DFT results

With HSE06, we obtain for silver on a lattice site (Ag_{C}) in C in #227 (charge -1, spin 1, about C3v symmetry, nucleus: C with 4 C at 1.50 to 1.57 Å, 2.56 Å from the atom with the most spin, mean of 6 alike) an isotropic ¹³C hyperfine coupling constant of -7.57 MHz, an anisotropic ¹³C HFC A_aniso (A∥ = A_iso + 2A_aniso) of 0.56 MHz, a Voronoi spin population of the atom of 0.005 electrons, a Ns↑ − Ns↓ in the atom's PAW sphere of -0.002 electrons and a p contribution to the site's PAW-sphere spin magnetisation of -0.009 electrons.